[scalar-relativistic Hartree-Fock] isolated neutral Mn–Te atom pair, lowest-energy state found, with respect to the isolated atoms (remark: not checked against measurements): interaction energy at a separation of 0.7 Å = 648.4 eV, interaction energy at a separation of 0.8 Å = 408.2 eV, interaction energy at a separation of 0.9 Å = 267.3 eV, interaction energy at a separation of 1 Å = 177.2 eV, interaction energy at a separation of 1.1 Å = 117.7 eV, interaction energy at a separation of 1.2 Å = 77.83 eV
[HSE06] AlN (wurtzite), B content 25% of all cation sites, adjacent basal planes filled in turn by B, relaxed lattice, Al36B12N48 simulation cell (remark: the same calculation in r2SCAN+rVV10 missed its lab check): piezoelectric coupling coefficient kt^2 = 5.7 %
[r²SCAN+rVV10] polar o-ZrO2 with 6.25% of the cations replaced by Ce, (001) thin film, in-plane biaxial strain -2%, one Zr30Ce2O64 quasirandom supercell, homogeneous ferroelectric switching along the polar/spacer layer-exchange path: cell volume per cation at the saddle point = 33.48 Å³, calculated band gap Eg (at the transition state) = 2.63 eV
[transition-state theory on optB88-vdW//r²SCAN+rVV10] Cu(111) (clean surface), reaction Hf(OtBu)4 → Hf(OtBu)3* + OtBu* (Hf(OtBu)4 = tetrakis(tert-butoxo)hafnium) at a full inhibitor layer of pyridine (bound by pyridine → C5H4N* + ½ H2; 4.7 per nm²), less one molecule per cell,, supercell area 1.48 nm², p_gas = 10 Pa (remark: not checked against measurements; a surface atom is drawn up, over an unknown barrier; from a constrained structure, not a true saddle; with estimated vibrations): decadic logarithm of the rate coefficient in s⁻¹ for reaction out of the adsorbed state at 250 °C = -20.4
[a collision-limit estimate on PBE0-D3(BJ)] gas-phase reaction YF2 → YF + F (remark: not checked against measurements): log10 of an upper bound on the high-pressure rate constant in s⁻¹ at 200 °C = -52.9, log10 of an upper bound on the high-pressure rate constant in s⁻¹ at 300 °C = -41.0, log10 of an upper bound on the high-pressure rate constant in s⁻¹ at 400 °C = -32.6
[r²SCAN+rVV10] clean Ge(001)-(2×1) surface, reaction GaCH3(g) → GaCH3* (adsorption of a growth species), 2.56 nm² surface cell (remark: not checked against measurements): energy change on adsorption ΔE = -2.26 eV
[transition-state theory on ωB97M-V//r²SCAN+rVV10] Si0.5Ge0.5(100)-(2×1), with one H on each dimer atom, etch step (*Si)SiF3 + HF(g) + H2O(g) → *SiH + H2O(g) + SiF4(g) (HF breaking the last Si-Si back bond, with H2O as the proton's relay; once the site has reacted with 2 HF), at a site where one Si atom starts bonded to F at 1.58, F at 1.59, F at 1.59, Si at 2.33 Å, 1.22 nm² cell (remark: r2SCAN+rVV10 missed its lab check on barriers; one random arrangement of the alloy): log10 of the rate constant (s⁻¹) from the adsorbed state at 25 °C = -13.3, log10 of the rate constant (s⁻¹) from the adsorbed state at 250 °C = -3.4, log10 of the rate constant (s⁻¹) from the adsorbed state at 600 °C = 1.8
[LAK on r²SCAN geometries] amorphous InGaZnO_x (In/Ga/Zn molar ratio 1/3/6), O atom (neighbours Zn at 1.86 Å (which has 3 O), Zn at 1.90 Å (4 O), Zn at 1.94 Å (4 O); 2.72 Å from the defect) at an O vacancy holding one H (charge -1; as H on metal; the missing O was bonded to 1 In, 1 Ga and 1 Zn; nearest metals Ga at 2.1 Å, Zn at 2.3 Å, Zn at 3.1 Å, In at 3.4 Å and Zn at 3.5 Å) (remark: such values missed their lab check; a learned potential made the glass; it may ionize in a larger cell; metals trap two of the electrons, and in HSE06 such forms are almost never as stable as charge +1): ¹⁷O quadrupole coupling constant (C_Q) = 4.08 MHz, η (EFG) = 0.27
[ωB97M-V//PBE0-D3(BJ)] gas-phase reaction NiCl2 → NiCl + Cl: enthalpy of reaction at 298 K = 360.4 kJ mol⁻¹
[r²SCAN+rVV10] a free-standing (100) film of 6 cation layers cut from non-polar orthorhombic (Pbcn) Hf0.5Zr0.5O2, indexed on a 4.9 × 5.7 × 5.2 Å cell, Hf and Zr in alternate planes, at +1.5% biaxial strain, bare (remark: not checked against measurements): mean cation Bader charge QB in cation layer 1 from the surface, averaged over the upper and lower faces = 2.56 e, mean cation Bader charge QB in cation layer 2 from the surface, averaged over the upper and lower faces = 2.68 e, mean cation Bader charge QB in cation layer 3 from the surface, averaged over the upper and lower faces = 2.68 e
[ωB97X-D3(BJ)] gaseous SiMeBr⁺, doublet, cation of: bromo(methyl)silicon: Hirshfeld atomic charge of Si = 0.65 e, methyl ligand Hirshfeld charge q(Me) = 0.17 e, Hirshfeld atomic charge of Br = 0.18 e, Hirshfeld atomic spin population of silicon = 0.67, sum of Hirshfeld atomic spin populations over the methyl ligand = 0.18, Hirshfeld atomic spin population of bromine = 0.15
[r²SCAN molecular dynamics] Si (Fd-3m), Si knock-on, struck atom bonded to 4 Si, 17.2 eV transferred, single event, 144 atoms per cell, 0 K, initial momentum along [1 -0.62 0.12], 43° off the direction to a bonded atom, Si lying 3.7 Å downrange at a lateral offset of 1.0 Å: displacement of the primary knock-on atom from its lattice site at 4.17 fs = 0.45 Å, displacement of the primary knock-on atom from its lattice site at 5.25 fs = 0.56 Å, displacement of the primary knock-on atom from its lattice site at 7.48 fs = 0.78 Å, displacement of the primary knock-on atom from its lattice site at 11.07 fs = 1.11 Å, displacement of the primary knock-on atom from its lattice site at 16.28 fs = 1.55 Å, displacement of the primary knock-on atom from its lattice site at 24.68 fs = 2.19 Å
[r²SCAN+rVV10] pseudomorphic Os on V(110) (remark: this method missed its lab check on wetting; the program warned about an electronic state; the slab's magnetism may be an artefact): formation energy per atom of monolayer 1 relative to the unstrained bulk metal (negative = wetting) = -0.19 eV, surface energy change Δγ at 1 ML, with the film metal referenced to its bulk = -0.48 J/m2, mean adatom binding energy in the first ML, gas-phase atom reference (positive = bound) = 8.75 eV
[HSE06 ΔSCF on r²SCAN+rVV10 geometries] gaseous (diisopropylamino)silane (SiH3(NiPr2)), C atom (bonded to H, N and 2 C; one of 2 alike), isolated-molecule calculation: vacuum-referenced C 1s core-level binding energy calibrated against one experimental peak = 291.37 eV, XPS chemical shift of C 1s vs. C bonded to 4 H in CH4(g) = 0.53 eV
[binary-encounter-Bethe (BEB) theory on Hartree-Fock orbitals with an ωB97M-V threshold] gaseous Te(iPr)F, name: fluoro(isopropyl)tellurium (remark: not checked against measurements): total electron impact ionisation cross-section at 10 eV = 0.526 Å², total electron impact ionisation cross-section at 12 eV = 1.24 Å², total electron impact ionisation cross-section at 15 eV = 2.42 Å², total electron impact ionisation cross-section at 20 eV = 5.10 Å², total electron impact ionisation cross-section at 30 eV = 9.20 Å², total electron impact ionisation cross-section at 50 eV = 12.6 Å²
[LAK on r²SCAN geometries] amorphous In-Ga-Zn oxide (In:Ga:Zn = 10:1:1), O atom (bonded to 2 In and 1 Ga; 2.56 Å from the defect) at an O vacancy holding one H (charge +1; as H on metal; the missing O was bonded to 3 In; nearest metals In at 2.0 Å, In at 2.3 Å, In at 2.4 Å, In at 3.1 Å and In at 3.6 Å) (remark: such values missed their lab check; a learned potential made the glass): ¹⁷O quadrupole coupling constant (C_Q) = 3.44 MHz